Calculations on Hf3TiO8 [I-42m] with r²SCAN yield a surface oxygen vacancy formation energy of 6.02 eV.
With r²SCAN, we obtain for a (310) slab of SrCu₄Sn₂ intermetallic [I4/mcm, #140] a surface energy γ of 0.90 J/m^2.
With r²SCAN, we obtain for the silver zinc gallium sulfide AgZn₂GaS₄ [I4̄, #82] an average volume per atom of 20.5 Å^3/atom.
With r²SCAN, we obtain for CsBi2CuS4 [Cmc21] a r2SCAN electronic dielectric constant of 9.58.
With RPBE, we obtain for the (100) surface of Co5Al6 [Immm] a DFT (RPBE) adsorption energy for N* of -0.63 eV.
With r²SCAN, we obtain for the (031) surface of Y3Ge5 [Fdd2] a ΔE_ads of undissociated H₂ at the r²SCAN level of -0.21 eV.
Calculations on RuRh4 [R-3m] with r²SCAN yield a magnetic moment of 0.00 μB per atom.
With r²SCAN, we obtain for the indium hafnium nitride InHf₄N₃ [P6₃/mmc, #194] a bulk modulus B0 of 198 GPa.
With r²SCAN, we obtain for CN₂Zn(011̄2) surface [R3̄m, #166] a surface energy γ of 0.41 J/m^2.
With r²SCAN, we obtain for a (111) slab of tantalum silicide TaSi [Cmcm, #63] an E_vac − EF of 4.46 eV.
Calculations on a (110) slab of Fe₈Co₂Ga intermetallic [C2/m, #12] with r²SCAN yield a surface energy γ of 2.49 J/m^2.
With r²SCAN, we obtain for linnaeite (Co₃S₄) a magnetic moment of 0.00 μB per atom.
Calculations on mullite-type Al₄Bi₂O₉ with HSE yield a calculated Eg^dir of 4.10 eV.
Calculations on the zirconium tin molybdenum oxide Zr₇SnMo₁₆O₆₄ [C2/m, #12] with rev-vdW-DF2 yield a magnetic moment of 0.00 μB per atom.
Calculations on a (100) slab of zirconium tin oxide ZrSnO₄ [Cmmm, #65] with r²SCAN yield a semi-local DFT electron affinity (EA) of 4.88 eV and a semilocal IP of 7.72 eV.
Calculations on ordered CdSiAs₀.₅P₁.₅ [C2, #5] with HSE06 with spin-orbit coupling where it matters, averaged at 300 K, over all directions yield a direction-averaged hole mass from HSE06 of 0.38 m_0.
With r2SCAN+rVV10, we obtain for Al₂O₄Zn spinel a splitting between the lowest and next conduction bands at the conduction band minimum of 3.48 eV, a closest approach in energy of the top valence band to the next lower band around the VBM of 0.00 eV, a hole effective mass in the lightest direction of 1.81 m_0, a highest hole effective mass in any crystal direction of 1.81 m_0, an energy separation between the VBM and the opposite-spin valence band edge of 0.00 eV and a vertical energy spacing from the valence band edge to the next band below of 0.00 eV.
Calculations on a nitrogen-for-oxygen substitution in Al₂CaO₄-II with the study of a defect (r2SCAN, along one configuration coordinate) yield a defect Huang-Rhys factor S of 19.1 and an acceptor-related photoluminescence bandwidth (room temperature) of 0.764 eV.
Calculations on D019 Al₃Gd with r²SCAN yield a formation energy per atom of -0.46 eV/atom.
With r2SCAN+rVV10, we obtain for the magnesium tungsten nitride Mg₃WN₄ [Pmn2₁, #31] a volumetric mass density of 5.09 g cm⁻³, an energy above the convex hull of competing phases of -130 meV/atom and a cohesive energy (E_coh) of 5.23 eV/atom.
Calculations on Sc₆SeTe₂ [C2/m, #12] with r2SCAN+rVV10 yield an average volume per atom of 22.5 Å^3/atom.
With r²SCAN, we obtain for Ca4Zr4Ge7BO28 [P1] (remark: the magnetic order is undecided) a magnetic moment of 0.02 μB per atom.
Calculations on Mg5Zn6 [Cmmm] with r²SCAN yield a bulk modulus B0 of 60 GPa.
With r²SCAN, we obtain for the (101) surface of Ir2InB2 [I4/mmm] a surface energy γ of 1.47 J/m^2.